## tetragonal Na4KRb3S4 (space group I4mm, #107)
DFT-r2SCAN results
mean electronic relative permittivity: 3.289
long-wavelength refractive index (mean over directions): 1.813
birefringence (extraordinary less ordinary index): 0.008

## AuBS2 (space group P21)
DFT-PBEsol results
remark: doubtful
mean electronic relative permittivity: 11.06
long-wavelength refractive index (mean over directions): 3.325

## tetragonal SnMg2SiN4 (space group I-42m, #121), at 8 GPa
AM05 results
mean electronic relative permittivity: 5.122
long-wavelength refractive index (mean over directions): 2.263
birefringence (extraordinary less ordinary index): -0.173

## monoclinic AlGaS2Se (space group Cm, #8), +1% biaxial strain in the (100) plane, other dimensions held
r²SCAN+D3(BJ)-ATM results
mean electronic relative permittivity: 5.219
long-wavelength refractive index (mean over directions): 2.285